Compound & Space group & System & Method & Remark & Result \\
\hline
amorphous InGaZnO4 of low density (5.24 g/cm³) & - & In atom (bonded to 5 O and 1 H; to 6 O without the defect; 2.19 Å from the defect) at an O vacancy holding one H (charge -1; as H on metal; the missing O was bonded to 2 In and 1 Ga; nearest metals Ga at 1.8 Å, In at 2.2 Å, In at 2.5 Å, Ga at 3.2 Å and In at 3.5 Å) & r²SCAN & such values missed their lab check, which had only other elements; a learned potential made the glass; metals trap two of the electrons, and in HSE06 such forms are almost never as stable as charge +1; includes a lasting rearrangement of the glass & ¹¹⁵In C_Q -164 MHz; asymmetry parameter η of the electric field gradient tensor 0.62 \\
SiO$_{2}$(101) (α-cristobalite, single SiOH: 4.9 nm⁻²) & - & O atom (in C9H24HfN3O3; bonded to O and C; accepting 2 H bonds from O) of the adsorbed product of the step O-Hf(NEtMe)3* + O3 → O-Hf(NEtMe)2(NMeCHMe-OOOH)* (earlier: Hf(NEtMe)4 binds at O-H and loses NEtMe as HNEtMe), surface concentration Γ = 0.61 nm⁻² & PBEsol ΔSCF on r2SCAN+rVV10 geometries & its lab check passed, but had no case like this; the product may have lower forms; less sure, as electrons probably drifted into a level that the hole pulls down & O 1s XPS binding energy referred to the vacuum level of the surface before adsorption and calibrated to a single measured peak 538.40 eV; O 1s chemical shift referenced to the substrate's own O 1s line 0.46 eV \\
amorphous In-Ga-O with In:Ga = 3:1 & - & O atom (bonded to 3 In and 1 Ga; 3.48 Å from the defect) at an O vacancy holding two H (charge +2; as one H on metal and a hydroxyl; the missing O was bonded to 1 In and 2 Ga; nearest metals Ga at 1.7 Å, Ga at 2.2 Å, In at 2.4 Å, In at 3.2 Å and Ga at 3.4 Å) & r²SCAN & not checked against measurements; a learned potential made the glass; includes a lasting rearrangement of the glass; without the cell's charged background, about 0.2 eV higher per unit of positive charge; with the core hole its sign may differ & initial-state O 1s core-level binding energy shift relative to the O average in the defect-free film 0.57 eV; defect-induced initial-state shift in the O 1s binding energy of the same atom 0.12 eV \\
bcc-W(110) + 1 Cl adatom/cell & - & slab supercell with a 114 Å² surface area per side & r²SCAN & not checked against measurements & k∥-conserving fraction of electron reflection 0.86; interband reflection fraction for electrons 0.11 \\
amorphous Ga-Zn-O with Ga:Zn = 5:1 & - & Ga atom (bonded to 4 O; 3.59 Å from the defect) at an O vacancy holding one H (charge +1; as H on metal; the missing O was bonded to 3 Ga; nearest metals Ga at 2.0 Å, Ga at 2.4 Å, Ga at 2.5 Å, Ga at 3.1 Å and Zn at 3.5 Å) & r²SCAN & not checked against measurements; a learned potential made the glass; without the cell's charged background, about 0.2 eV higher per unit of positive charge; with the core hole its sign may differ & initial-state Ga 1s core-level binding energy shift relative to the Ga average in the defect-free film -0.59 eV; defect-induced initial-state shift in the Ga 1s binding energy of the same atom 0.01 eV \\
parallel SnS$_{2}$-on-ZrS$_{2}$ heterobilayer sliding from the AbC AbC to the AbC BcA configuration & - & stacking sequence read from the bottom up, capital letters denote anions, lattice-matched by strain & optB86b-vdW & not checked against measurements; sensitive to the choice of valence shells & interlayer binding energy (in AbC AbC stacking) 21.16 meV/Å²; sliding barrier (out of AbC AbC stacking) 24.75 meV per unit cell; sliding barrier per area (out of AbC AbC stacking) 2.131 meV/Å²; sliding barrier (out of AbC BcA stacking) 6.49 meV per unit cell; peak interlayer shear stress (out of AbC AbC stacking) 428 MPa \\
O-vacancy defect in an a-In-Ga-O film composition of In:Ga = 1:1 (atomic) & - & sample average & HSE06 (relaxed in HSE06) + transition-state theory with r2SCAN prefactors & a learned potential made the glass; not checked against measurements & log D (base 10, D in cm²/s) at 100 °C with E$_{F}$ pinned at the CBM and trapping in the 0 charge state -20.2; log D (base 10, D in cm²/s) at 200 °C with E$_{F}$ pinned at the CBM and trapping in the 0 charge state -16.2; log D (base 10, D in cm²/s) at 300 °C with E$_{F}$ pinned at the CBM and trapping in the 0 charge state -13.7; log D (base 10, D in cm²/s) at 400 °C with E$_{F}$ pinned at the CBM and trapping in the 0 charge state -11.9 \\
gas-phase dissociative electron attachment e⁻ + BMeI2 → BMeI⁻ + I & - & - & B2GP-PLYP-D3(BJ)//ωB97X-D3(BJ) & not checked against measurements & thermodynamic threshold energy at 0 K 2.58 eV \\
gas-phase reaction Zr(MeCp)(OiPr)3 → Zr(MeCp)(OH)(OiPr)2 + propene & - & - & PBE0-D3(BJ) & not checked against measurements & ΔH(298 K) of reaction 81.8 kJ mol⁻¹; reaction entropy ΔS$_{r}$ (298 K, 1 bar) 186 J/(mol K) \\
pristine RuAl(110) & - & Cl atom (bonded to Al and 2 Ru of the surface; one of 2 alike) of reacted NbCl5 (split into Cl3Nb (on Al and Ru) and 2 × Cl (on Al and Ru)), surface concentration Γ = 1.00 nm⁻² & r2SCAN ΔSCF on r2SCAN+rVV10 geometries & its lab check passed, but had no case like this; other products may be lower & Cl 2p3/2 core-level binding energy (CLBE, Fermi-level reference, aligned to one measured peak) 198.81 eV \\
bare Ir(111) & - & surface Ir atom (bonded to 9 Ir, and to C of the adsorbate; 0.1 Å above the adsorbate-free surface's top heavy atom) beside intact adsorbed Ru(EtCp)2, coverage 0.98 per nm² & PBEsol ΔSCF on r2SCAN+rVV10 geometries & its lab check passed, but had no case like this; partly dissociated, with a bond stretched by over 18%; at best metastable, as a reacted form is lower & Ir 4f7/2 core-level binding energy (CLBE, Fermi-level reference, aligned to one measured peak) 60.66 eV; Ir 4f7/2 chemical shift referenced to the substrate's own Ir 4f7/2 line -0.15 eV \\
gaseous Zn(OiPr)⁺ & - & singlet, cation of: isopropoxozinc & ωB97X-D3(BJ) & the ion is at best metastable & Zn partial atomic charge (Hirshfeld) 0.97 e; OiPr Hirshfeld charge 0.03 e \\
one Pt-for-Si substitution 5.1 Å deep in PtSi(011) with Si termination & - & axes chosen so that b < a < c & rev-vdW-DF2 & - & perpendicular height of platinum measured from the outermost atoms of the clean surface -5.07 Å; off-site displacement of Pt 0.24 Å; minimum Pt–Si interatomic distance 2.45 Å; interatomic distance between Pt and the closest other Pt 2.68 Å; Bader charge on Pt -0.61 e; max. host atom displacement 0.44 Å \\
gas-phase electron-impact dissociative ionization GaH$_{3}$(C$_{2}$H$_{4}$) + e⁻ → GaH$_{3}$⁺ (weakly bound complex) + C$_{2}$H$_{4}$ + 2e⁻ & - & - & PBE0-D3(BJ)//ωB97X-D3(BJ) & not checked against measurements & thermodynamic threshold energy at 0 K 10.48 eV \\
rutile SnO2 & P42/mnm & interstitial Au & HSE & a lower state may be missing; a further charge may be stable; this method missed its lab check & minimum stable charge q$_{min}$ 0.00 e \\
gas-phase reaction InCp → In + Cp & - & - & a collision-limit estimate on ωB97M(2)//PBE0-D3(BJ) & not checked against measurements; spin-orbit coupling is treated only roughly & log10 of the upper limit to the high-pressure-limit rate constant (s⁻¹) at 200 °C -18.2; log10 of the upper limit to the high-pressure-limit rate constant (s⁻¹) at 300 °C -12.0; log10 of the upper limit to the high-pressure-limit rate constant (s⁻¹) at 400 °C -7.7 \\
thermal ALD of Al3Sc on Al/Sc-terminated Al3Sc(111) from ScCl3, then Al(CH3)3 & - & doses: 10 Pa for 2 s then 100 Pa for 10 s, with 5 s purges & a mean-field microkinetic model on r2SCAN+rVV10//rev-vdW-DF2 (worse than guessing on published processes) & this model missed its lab check; saturation is unsure, as dense layers rebuild the surface; the cycles deposit an excess of the co-reactant's metal, with solid C favoured; the co-reactant alone keeps depositing its own metal & net Al gain per ALD cycle at a substrate temperature of 400 °C 10 atoms/nm²; net Sc gain per ALD cycle at a substrate temperature of 400 °C 0.00 atoms/nm² \\
Si-H oxidation of SiHF$_{2}$-H by CH3COOOH(aq) & - & stepwise oxidation mechanism, 3 additional explicit waters, etchant concentration 1 mol/L & ωB97M-V/C-PCM//B3LYP-D4 & this method missed its lab check & Gibbs free energy of association of the separated reactants into the reactant complex at 25 °C 26.6 kJ mol⁻¹; activation free energy ΔG‡ from the isolated reactants to TS1 at 25 °C (H transfer with formation of the Si-O bond) 32.6 kJ mol⁻¹; Gibbs free energy of the intermediate (adduct) relative to the separated reactants at 25 °C 41.6 kJ mol⁻¹; ΔG(TS2) vs. separated reactants (O–H formation, Si–H and O–O scission, H transfer, 25 °C) 88.8 kJ mol⁻¹; G(product complex) − G(separated reactants) at 25 °C -434.1 kJ mol⁻¹ \\
Cl→Ir substitution (Cl in place of Ir) at the Σ3 (112)[1$\bar{1}$0] symmetric tilt GB in CsCl-structure IrAl & - & one impurity atom per 0.88 nm² & RPBE & not checked against measurements & Rice-Wang change in cleavage work per impurity atom (negative when embrittling), impurity at its minimum-energy site on either cleaved surface -5.12 eV \\
pristine Ru(0001) & - & reaction SiMe2Cl2 → SiC2H6* + Cl* + Cl* (in which further bonds part too; SiMe2Cl2 = dichlorodimethylsilane), 1.01 nm² surface unit cell & optB88-vdW//r2SCAN+rVV10 & r2SCAN+rVV10 missed its lab check on barriers & activation barrier relative to the adsorbed state 0.52 eV; TS energy relative to separated reactants -0.20 eV \\
Mg/W co-substituted Pca2₁ Hf$_{0.5}$Zr$_{0.5}$O$_{2}$ (Mg on 3.12% of cation sites, W on 3.12% of cation sites) & - & cell and ions relaxed to zero stress, single Hf$_{15}$Zr$_{15}$MgWO$_{64}$ SQS cell, single-domain state, 1 along the long axis, 3 along P measured from the fluorite phase & LDA & not checked against measurements & elastic stiffness coefficient c44 (Voigt notation) 88 GPa; elastic stiffness coefficient c55 (Voigt notation) 93 GPa; elastic stiffness coefficient c66 (Voigt notation) 130 GPa \\
(001)-oriented anatase TiO$_{2}$ after surface hydroxylation (4.7 × 10¹⁴ terminal OH groups/cm²) & - & surface O atom (bonded to Ti, and to Ti of the adsorbate; 0.2 Å below the adsorbate-free surface's top heavy atom) beside the adsorbed product of the step O-H* + Ti(OiPr)4 → O-Ti(OiPr)3* + iPrOH, surface concentration Γ = 0.78 nm⁻² & r2SCAN ΔSCF on r2SCAN+rVV10 geometries & its lab check passed, but had no case like this; the real surface's full reconstruction is left out; the product may have lower forms & O 1s XPS binding energy referred to the vacuum level of the surface before adsorption and calibrated to a single measured peak 535.26 eV; O 1s chemical shift referenced to the substrate's own O 1s line -0.39 eV; initial-state O 1s chemical shift referenced to the substrate signal -0.62 eV; screening component of the substrate-referenced oxygen 1s binding-energy shift 0.23 eV \\
monoclinic gallium sesquioxide & - & hafnium-for-gallium substitution, octahedral Ga site, +1 charge state & r²SCAN & - & nearest-neighbor Hf–O distance (2 O atoms) 2.01 Å; force constant k of the Hf–O stretch (2 nearest O atoms) 11.6 eV/Å²; interatomic distance r(Hf–O) to the 3rd closest O atom 2.02 Å; Hf–O stretching force constant for the 3rd nearest O atom 10.3 eV/Å²; separation between hafnium and its 4th closest neighboring oxygen atom 2.10 Å; spring constant along the line from hafnium to the 4th closest oxygen atom 6.1 eV/Å² \\
second intermediate in the aqueous cleavage of the Si-N bond of Si(NH2)2-NH in the ring Si(NH2)2NH(SiH2NH)2 (a cluster model of silicon nitride) by acid hydrolysis with H3O⁺ & - & 3 further explicit waters, etchant at 1 mol/L, associative path; at this point: adduct & B3LYP-D4/C-PCM & - & internuclear distance of the scissile Si–N bond to the leaving group 1.760 Å; new Si–O bond length 1.685 Å; angle between the newly formed bond and the leaving-group bond 120 deg \\